According to DFT (r2SCAN), an O atom (bonded to 1 In, 1 Ga and 2 Zn; 3.78 Å from the defect) at two interstitial H from a split H2 (charge 0; as one H on metal and a hydroxyl; the metals nearest to either H are Zn at 1.7 Å, Zn at 1.8 Å, Zn at 2.2 Å, In at 2.6 Å and In at 2.8 Å) in amorphous In-Ga-Zn oxide (In:Ga:Zn = 2:1:3) (remark: not checked against measurements; a learned potential made the glass; with the core hole its sign may differ) has an O 1s XPS binding energy shift (initial-state approximation) referenced to the mean of all O sites in the defect-free film of -0.23 eV and an O 1s binding energy shift without final-state effects, relative to the same atom in the absence of the defect of 0.01 eV.
According to DFT (r2SCAN), an O atom (bonded to 2 In and 1 Ga; 3.49 Å from the defect) at an O vacancy holding two H (charge +2; as one H on metal and a hydroxyl; the missing O was bonded to 2 In and 1 Zn; nearest metals In at 1.8 Å, Zn at 2.5 Å, Zn at 2.7 Å, In at 2.8 Å and Zn at 3.2 Å) in amorphous In-Ga-Zn oxide (In:Ga:Zn = 2:1:2) (remark: not checked against measurements; a learned potential made the glass; the structure isn't a minimum in HSE06; includes a lasting rearrangement of the glass; without the cell's charged background, about 0.2 eV higher per unit of positive charge; with the core hole its sign may differ) has an O 1s XPS binding energy shift (initial-state approximation) referenced to the mean of all O sites in the defect-free film of 0.42 eV and an O 1s binding energy shift without final-state effects, relative to the same atom in the absence of the defect of 0.01 eV.
According to DFT (r2SCAN), an O atom (bonded to 1 In and 2 Ga; to 3 Ga without the defect; 1.77 Å from the defect) at an O vacancy (charge +2; the missing O was bonded to 1 In, 2 Ga and 1 Zn; nearest metals In at 2.2 Å, Ga at 2.3 Å, Ga at 2.3 Å, Zn at 2.4 Å and Ga at 3.2 Å) in In-Ga-Zn oxide (amorphous, 1:2:1 metal atomic ratio) (remark: not checked against measurements; a learned potential made the glass; includes a lasting rearrangement of the glass; without the cell's charged background, about 0.2 eV higher per unit of positive charge; with the core hole its sign may differ) has an O 1s XPS binding energy shift (initial-state approximation) referenced to the mean of all O sites in the defect-free film of 0.75 eV and an O 1s binding energy shift without final-state effects, relative to the same atom in the absence of the defect of 0.69 eV.
At the DFT (r2SCAN) level, an O atom (bonded to 2 In, 1 Ga and 1 Zn; to 2 In and 1 Ga without the defect; 2.72 Å from the defect) at an O vacancy holding one H (charge -1; as H on metal; the missing O was bonded to 1 In, 1 Ga and 2 Zn; nearest metals Zn at 1.6 Å, Ga at 1.7 Å, Zn at 2.0 Å, In at 2.6 Å and Zn at 3.2 Å) in In-Ga-Zn oxide (amorphous, 4:2:3 metal atomic ratio) (remark: not checked against measurements; a learned potential made the glass; it may ionize in a larger cell; metals trap two of the electrons, and in HSE06 such forms are almost never as stable as charge +1; without the cell's charged background, about 0.2 eV higher per unit of positive charge; with the core hole its sign may differ) shows an O 1s XPS binding energy shift (initial-state approximation) referenced to the mean of all O sites in the defect-free film of -0.12 eV and an O 1s binding energy shift without final-state effects, relative to the same atom in the absence of the defect of -0.11 eV.
According to DFT (r2SCAN), an O atom (of a hydroxyl; neighbours Ga at 1.88 Å (which has 4 O), Ga at 1.89 Å (5 O); H at 1.043 Å; 1.04 Å from the defect) at interstitial H (charge +1; as a hydroxyl; nearest metals Ga at 2.3 Å, Ga at 2.6 Å, Ga at 2.8 Å, Ga at 2.8 Å and Ga at 2.8 Å) in amorphous InGaO_x (In/Ga = 1/5) (remark: not checked against measurements; a learned potential made the glass; without the cell's charged background, about 0.2 eV higher per unit of positive charge; with the core hole its sign may differ) has an O 1s XPS binding energy shift (initial-state approximation) referenced to the mean of all O sites in the defect-free film of 1.05 eV and an O 1s binding energy shift without final-state effects, relative to the same atom in the absence of the defect of 1.45 eV.
According to DFT (r2SCAN), an O atom (bonded to 1 In and 3 Zn; 2.79 Å from the defect) at interstitial H (charge +1; as a hydroxyl; nearest metals Zn at 2.3 Å, Zn at 2.4 Å, Zn at 2.5 Å, Zn at 2.5 Å and Zn at 2.8 Å) in amorphous InZnO_x (In/Zn = 1/5) (remark: not checked against measurements; a learned potential made the glass; without the cell's charged background, about 0.2 eV higher per unit of positive charge; with the core hole its sign may differ) has an O 1s XPS binding energy shift (initial-state approximation) referenced to the mean of all O sites in the defect-free film of -0.14 eV and an O 1s binding energy shift without final-state effects, relative to the same atom in the absence of the defect of 0.17 eV.
According to DFT (r2SCAN), an O atom (bonded to 2 Ga and 1 Zn; 3.23 Å from the defect) (the lower in shift of 2 such) at an O vacancy with one H 2.4 Å away (charge -1; as H on metal; the missing O was bonded to 1 Ga and 2 Zn; the metals nearest to the vacant site are Ga at 1.4 Å, Zn at 1.6 Å, Zn at 1.7 Å, Ga at 3.3 Å and Ga at 3.4 Å) in amorphous Ga-Zn oxide (Ga:Zn = 1:1) (remark: not checked against measurements; a learned potential made the glass; metals trap two of the electrons; without the cell's charged background, about 0.2 eV higher per unit of positive charge; with the core hole its sign may differ) has an O 1s XPS binding energy shift (initial-state approximation) referenced to the mean of all O sites in the defect-free film of -0.01 eV and an O 1s binding energy shift without final-state effects, relative to the same atom in the absence of the defect of -0.14 eV.
According to DFT (r2SCAN), an O atom (bonded to 2 In and 2 Ga; 3.49 Å from the defect) at an O vacancy holding one H (charge +1; as H on metal; the missing O was bonded to 1 In, 1 Ga and 2 Zn; nearest metals Zn at 1.9 Å, Zn at 2.0 Å, Ga at 2.1 Å, In at 2.4 Å and In at 3.3 Å) in In-Ga-Zn oxide (amorphous, 2:3:1 metal atomic ratio) (remark: not checked against measurements; a learned potential made the glass; without the cell's charged background, about 0.2 eV higher per unit of positive charge; with the core hole its sign may differ) has an O 1s XPS binding energy shift (initial-state approximation) referenced to the mean of all O sites in the defect-free film of 0.01 eV and an O 1s binding energy shift without final-state effects, relative to the same atom in the absence of the defect of -0.01 eV.
At the DFT (r2SCAN) level, an O atom (bonded to 2 In and 1 Ga; 2.46 Å from the defect) at interstitial H (charge -1; as H on metal; nearest metals Ga at 1.8 Å, In at 1.9 Å, Ga at 2.2 Å, Ga at 3.2 Å and Ga at 3.3 Å) in amorphous In-Ga-Zn oxide (In:Ga:Zn = 1:4:1) (remark: not checked against measurements; a learned potential made the glass; usually not the lowest form at this charge; includes a lasting rearrangement of the glass; without the cell's charged background, about 0.2 eV higher per unit of positive charge; with the core hole its sign may differ) shows an O 1s XPS binding energy shift (initial-state approximation) referenced to the mean of all O sites in the defect-free film of -0.35 eV and an O 1s binding energy shift without final-state effects, relative to the same atom in the absence of the defect of -0.48 eV.
At the DFT (r2SCAN) level, an O atom (bonded to 3 In and 1 Ga; 2.77 Å from the defect) at interstitial H (charge -1; as H on metal; nearest metals In at 1.7 Å, In at 2.7 Å, In at 2.9 Å, In at 3.3 Å and In at 3.4 Å) in amorphous InGaO_x (In/Ga = 2/1) (remark: not checked against measurements; a learned potential made the glass; usually not the lowest form at this charge; includes a lasting rearrangement of the glass; without the cell's charged background, about 0.2 eV higher per unit of positive charge; with the core hole its sign may differ) shows an O 1s XPS binding energy shift (initial-state approximation) referenced to the mean of all O sites in the defect-free film of 0.25 eV and an O 1s binding energy shift without final-state effects, relative to the same atom in the absence of the defect of -0.34 eV.
According to DFT (r2SCAN), an O atom (neighbours Ga at 1.93 Å (which has 4 O), In at 2.20 Å (5 O), In at 2.37 Å (5 O), In at 2.42 Å (6 O); 3.18 Å from the defect) at an O vacancy (charge 0; the missing O was bonded to 2 In and 2 Ga; nearest metals Ga at 1.7 Å, In at 2.3 Å, Ga at 2.4 Å, In at 2.5 Å and Ga at 3.5 Å) in amorphous InGaO_x (In/Ga = 3/1) (remark: not checked against measurements; a learned potential made the glass; the structure isn't a minimum in HSE06; it may ionize in a larger cell; with the core hole its sign may differ) has an O 1s XPS binding energy shift (initial-state approximation) referenced to the mean of all O sites in the defect-free film of 1.01 eV and an O 1s binding energy shift without final-state effects, relative to the same atom in the absence of the defect of 0.95 eV.
At the DFT (r2SCAN) level, an O atom (bonded to 1 In and 3 Zn; 3.31 Å from the defect) at an O vacancy (charge +2; the missing O was bonded to 4 Zn; nearest metals Zn at 2.2 Å, Zn at 2.4 Å, Zn at 2.5 Å, Zn at 2.8 Å and Zn at 3.5 Å) in amorphous InZnO_x (In/Zn = 1/3) (remark: not checked against measurements; a learned potential made the glass; without the cell's charged background, about 0.2 eV higher per unit of positive charge; with the core hole its sign may differ) shows an O 1s XPS binding energy shift (initial-state approximation) referenced to the mean of all O sites in the defect-free film of 0.23 eV and an O 1s binding energy shift without final-state effects, relative to the same atom in the absence of the defect of 0.25 eV.
At the DFT (r2SCAN) level, an O atom (bonded to 3 Ga; 2.72 Å from the defect) at an O vacancy holding one H (charge +1; as H on metal; the missing O was bonded to 2 Ga and 1 Zn; nearest metals Ga at 1.6 Å, Zn at 2.3 Å, Ga at 2.8 Å, Ga at 2.8 Å and Ga at 3.2 Å) in amorphous GaZnO_x (Ga/Zn = 5/1) (remark: not checked against measurements; a learned potential made the glass; without the cell's charged background, about 0.2 eV higher per unit of positive charge; with the core hole its sign may differ) shows an O 1s XPS binding energy shift (initial-state approximation) referenced to the mean of all O sites in the defect-free film of -0.26 eV and an O 1s binding energy shift without final-state effects, relative to the same atom in the absence of the defect of 0.05 eV.
According to DFT (r2SCAN), an O atom (bonded to 2 In and 2 Ga; 3.16 Å from the defect) at an O vacancy with one H 4.0 Å away (charge -1; as H on metal; the missing O was bonded to 2 In and 1 Ga; the metals nearest to the vacant site are Zn at 1.7 Å, In at 2.0 Å, In at 2.5 Å, Zn at 3.0 Å and Ga at 3.5 Å) in a-InGaZnO4 (cooling rate 270 K/ps) (remark: not checked against measurements; a learned potential made the glass; it may ionize in a larger cell; metals trap two of the electrons, and in HSE06 such forms are almost never as stable as charge +1; without the cell's charged background, about 0.2 eV higher per unit of positive charge; with the core hole its sign may differ) has an O 1s XPS binding energy shift (initial-state approximation) referenced to the mean of all O sites in the defect-free film of 0.51 eV and an O 1s binding energy shift without final-state effects, relative to the same atom in the absence of the defect of 0.06 eV.
At the DFT (r2SCAN) level, an O atom (bonded to 3 Ga; 3.12 Å from the defect) at an O vacancy holding two H (charge +2; as one H on metal and a hydroxyl; the missing O was bonded to 3 Ga; nearest metals Ga at 1.8 Å, Ga at 1.8 Å, Ga at 2.3 Å, Ga at 2.9 Å and Ga at 3.3 Å) in am-Ga2O3 (remark: not checked against measurements; a learned potential made the glass; without the cell's charged background, about 0.2 eV higher per unit of positive charge; with the core hole its sign may differ) shows an O 1s XPS binding energy shift (initial-state approximation) referenced to the mean of all O sites in the defect-free film of 0.05 eV and an O 1s binding energy shift without final-state effects, relative to the same atom in the absence of the defect of 0.24 eV.
At the DFT (r2SCAN) level, an O atom (bonded to 1 In and 3 Zn; 3.84 Å from the defect) at an O vacancy holding one H (charge +1; as H on metal; the missing O was bonded to 1 In and 3 Zn; nearest metals In at 1.8 Å, Zn at 2.1 Å, Zn at 2.3 Å, Zn at 3.1 Å and Zn at 3.3 Å) in amorphous In-Zn oxide (In:Zn = 1:1) (remark: not checked against measurements; a learned potential made the glass; includes a lasting rearrangement of the glass; without the cell's charged background, about 0.2 eV higher per unit of positive charge; with the core hole its sign may differ) shows an O 1s XPS binding energy shift (initial-state approximation) referenced to the mean of all O sites in the defect-free film of -0.30 eV and an O 1s binding energy shift without final-state effects, relative to the same atom in the absence of the defect of 0.00 eV.